DFT results

HSEsol predicts that InBNP in R3m, #160 (15 GPa) has a calculated band-gap energy of 1.11 eV.

hybrid DFT (HSE06) gives BaSrCo3O5 in Amm2, #38 (remark: doubtful: the cell isn't fully relaxed) a calculated band-gap energy of 0.00 eV.

DFT (LDA) gives La4Se3SCl4 in Pm, #6 (+1.2% isotropic strain within the (001) plane) a calculated band-gap energy of 1.20 eV.

DFT (r2SCAN) predicts that AgTlTe in Pnma, #62 has a calculated band-gap energy of 0.88 eV.

hybrid DFT (HSE06) gives Pb2Hg2Zn3Te7 in R3m, #160 a calculated band-gap energy of 1.22 eV.

DFT (r2SCAN) predicts that Na2TlInI4 in P2/m has a calculated band-gap energy of 2.67 eV.

GW (G0W0 from HSE06) predicts that IrPS in P213 (+3.6% uniaxial strain along [001], other dimensions held) has a calculated band-gap energy of 2.54 eV.

DFT (r2SCAN) predicts that KTlS in P21/m has a calculated band-gap energy of 1.88 eV.